Crystal; Symmetry; System; Functional; Remark; Result
LaAuS2(10-10) surface; R-3m; 7.7 Å film; r2SCAN meta-GGA; -; E_vac − E_VBM 4.45 eV
CaAl3Ge; P1; neutral Al-on-Ge antisite, 25-atom cell; DFT (PBEsol); -; "mean outward NN displacement Δr around the defect 0.007 Å; largest displacement magnitude among host-lattice atoms 0.032 Å"
Co5CuAl6; Cmmm; -; SevenNet-l3i5 (machine-learned potential); -; incompressibility 168 GPa
SrCaAuN; P2_1/m; Mg incorporated on the Ca sublattice (Mg_{Ca}), 1 in 8; BEEF-vdW; doubtful: it includes the strain energy of another functional's geometry; energy of substitution 0.61 eV
CsAgBr2; -; (100) thin film, about 10 Å thick, with Au for the outermost Ag; DFT (PBEsol); doubtful; distance from a substituent to the closest unsubstituted atom of the slab 2.423 Å
AlGa5Si6P6; Cm; -; r2SCAN+D4; -; E_f -0.34 eV atom⁻¹
NbFe2In(110) surface; Fm-3m; 8.6 Å film; DFT (PBEsol); -; work function 4.58 eV
TiCuAl6; Cmmm; neutral Ti vacancy, 32-atom cell; r2SCAN meta-GGA; -; "mean outward NN displacement Δr around the defect -0.019 Å; largest displacement magnitude among host-lattice atoms 0.072 Å"
Ta8V(110) surface; I4/mmm; 13.8 Å film; HISS; -; calculated bandgap energy 0.00 eV
Ca3HfSn2N6; C2/m; -; DFT (PBEsol); -; total (electronic + ionic) dielectric constant 35.6
Mn5Ir; P-62m; -; MACE-MPA-0 (machine-learned potential); -; E_f -0.14 eV atom⁻¹
Ta2Mo2S3Se5; P3m1; neutral Se vacancy (site 1 of 5), 48-atom cell, from the pure elements; PET-MAD-S 1.6 (machine-learned potential); doubtful: it includes the strain energy of another functional's geometry; energy of formation 2.93 eV